Relaxed structures from a DFT study of a recoiling N atom in Si3N4; β-Si3N4 structure, on a threefold axis, bonded to 3 Si, 182-atom cell at 0 K, 6° from pointing at a bonded neighbour, on a line that passes 0.2 Å from the Si atom 1.7 Å ahead

They can include metastable forms, forms that only their symmetry keeps from distorting, and reference structures, such as a clean host or a free molecule. Many lattices were held, and may come from another functional. Learned potentials proposed many of the starting structures, and made any amorphous part.

A supercell after a recoil (104 N and 78 Si atoms), relaxed in r2SCAN:
182
Lattice="11.4032 6.5836 0 11.4032 -6.5836 2.9051 7.6021 0 -11.6204" pbc="T T T"
N 12.942 -0.152 -10.885
Si 10.159 1.212 -10.9
Si 13.13 1.571 -10.889
N 11.542 2.248 -10.9
N 16.342 2.244 -10.896
Si 18.906 3.965 -10.893
N 20.491 4.667 -10.894
N 10.165 0.242 -9.466
N 15.338 4.463 -9.451
N 11.521 -2.157 -9.431
N 19.108 -2.151 -9.36
N 14.317 -2.112 -9.423
Si 9.933 -1.471 -9.445
Si 17.516 -1.46 -9.351
Si 12.901 -1.108 -9.436
Si 20.498 -1.115 -9.424
N 17.694 0.262 -9.415
N 13.967 2.025 -9.436
N 21.541 1.992 -9.428
Si 15.544 2.746 -9.439
Si 23.122 2.709 -9.43
N 18.098 4.464 -9.442
Si 16.715 5.511 -9.446
Si 16.936 -4.98 -7.987
N 15.332 -4.336 -7.991
N 20.164 -4.343 -8.005
Si 15.087 -2.631 -7.956
Si 22.742 -2.62 -7.993
N 9.075 -1.895 -7.996
N 24.32 -1.908 -8.003
N 20.497 -0.201 -7.963
N 12.917 -0.15 -7.988
N 28.16 -0.128 -7.995
Si 10.175 1.184 -8.013
Si 17.742 1.217 -7.971
Si 25.348 1.213 -7.991
Si 20.706 1.533 -7.974
Si 13.132 1.569 -7.984
N 11.543 2.241 -7.986
N 16.348 2.248 -7.982
N 19.127 2.245 -7.982
N 23.928 2.203 -7.99
Si 18.907 3.962 -7.992
N 16.747 6.487 -8.006
N 16.692 -1.889 -7.85
N 17.782 -4.451 -6.555
Si 19.413 -3.728 -6.553
N 14.095 -2.261 -6.601
Si 16.711 5.516 -6.552
N 11.454 -2.145 -6.528
N 21.968 -2.121 -6.534
Si 9.887 -1.452 -6.532
Si 25.15 -1.451 -6.545
Si 20.467 -1.236 -6.536
Si 12.822 -1.106 -6.55
N 10.126 0.264 -6.538
N 17.756 0.298 -6.505
N 25.333 0.274 -6.532
N 13.966 2.017 -6.527
N 21.55 2.016 -6.546
Si 23.129 2.732 -6.542
Si 15.538 2.754 -6.534
N 15.332 4.471 -6.549
N 18.097 4.474 -6.544
Si 13.742 5.136 -6.539
Si 17.305 -1.351 -6.266
Si 16.935 -4.938 -5.1
N 20.144 -4.46 -5.141
N 12.535 -4.349 -5.083
N 15.33 -4.267 -5.082
Si 14.863 -2.589 -5.088
Si 22.757 -2.627 -5.083
N 9.051 -1.869 -5.075
N 24.331 -1.916 -5.089
N 15.983 -1.323 -5.121
N 12.899 -0.171 -5.077
N 20.524 -0.16 -5.139
N 5.331 -0.144 -5.083
Si 10.161 1.213 -5.085
Si 25.359 1.231 -5.085
Si 17.753 1.278 -5.067
Si 13.127 1.554 -5.078
Si 20.712 1.564 -5.109
N 8.757 2.235 -5.099
N 11.541 2.251 -5.078
N 16.346 2.281 -5.079
N 19.138 2.281 -5.077
Si 11.337 3.969 -5.079
Si 18.894 3.989 -5.08
N 12.915 4.678 -5.08
N 18.144 -2.009 -4.739
N 19.35 -2.241 -4.009
Si 19.38 -3.946 -3.682
Si 17.019 -1.211 -3.744
Si 20.579 -1.083 -3.696
Si 7.924 2.737 -3.657
N 17.769 -4.565 -3.621
Si 11.715 -3.855 -3.632
N 14.109 -2.234 -3.565
N 6.688 -2.114 -3.62
N 11.448 -2.144 -3.619
N 21.973 -2.1 -3.629
Si 9.881 -1.445 -3.617
Si 5.293 -1.089 -3.627
Si 12.813 -1.1 -3.605
N 10.106 0.274 -3.625
N 25.322 0.277 -3.637
N 17.657 0.365 -3.595
N 6.341 2.035 -3.636
N 13.958 2.006 -3.62
N 21.542 2.001 -3.649
Si 15.528 2.746 -3.619
N 10.497 4.465 -3.64
N 15.315 4.459 -3.62
Si 13.73 5.132 -3.625
Si 13.927 -5.373 -2.177
Si 16.914 -5.006 -2.183
N 12.516 -4.366 -2.176
N 15.316 -4.341 -2.173
Si 7.497 -2.604 -2.164
Si 15.023 -2.648 -2.165
N 9.067 -1.887 -2.151
N 16.57 -1.832 -2.21
N 20.527 -0.162 -2.219
N 5.33 -0.143 -2.172
N 12.896 -0.148 -2.159
Si 10.131 1.221 -2.172
Si 5.512 1.581 -2.177
Si 13.105 1.575 -2.167
Si 20.704 1.567 -2.196
N 8.734 2.252 -2.195
N 11.516 2.257 -2.174
N 16.328 2.278 -2.151
N 19.125 2.268 -2.171
Si 11.303 3.972 -2.18
N 12.888 4.675 -2.179
Si 17.727 1.269 -2.148
N 19.094 -2.131 -0.825
Si 17.501 -1.437 -0.778
Si 20.493 -1.101 -0.761
N 13.906 -6.314 -0.723
N 10.132 -4.567 -0.739
Si 11.713 -3.86 -0.727
N 6.696 -2.116 -0.706
N 11.495 -2.143 -0.703
N 14.259 -2.14 -0.701
Si 9.91 -1.456 -0.69
Si 5.297 -1.093 -0.718
Si 12.873 -1.104 -0.707
N 2.504 0.269 -0.733
N 10.092 0.269 -0.714
N 17.705 0.281 -0.728
N 6.354 2.029 -0.727
N 13.938 2.019 -0.711
Si 7.934 2.741 -0.733
Si 15.513 2.748 -0.705
N 10.501 4.47 -0.727
N 15.31 4.461 -0.71
Si 13.72 5.131 -0.725
Si 13.938 -5.363 0.725
N 12.533 -4.346 0.721
N 15.323 -4.328 0.728
Si 7.512 -2.612 0.746
Si 15.108 -2.614 0.729
N 16.694 -1.903 0.696
N 12.903 -0.162 0.745
N 20.522 -0.155 0.702
Si 10.128 1.208 0.743
Si 17.734 1.218 0.731
Si 13.098 1.564 0.739
Si 20.704 1.572 0.715
N 11.511 2.247 0.737
N 16.33 2.233 0.735
N 19.116 2.254 0.728
N 9.095 -1.908 0.783
N 10.146 -4.558 2.162
Si 11.731 -3.865 2.177
N 14.311 -2.118 2.185
N 19.129 -2.126 2.154
Si 17.536 -1.456 2.155
Si 20.51 -1.084 2.17
N 17.716 0.266 2.175
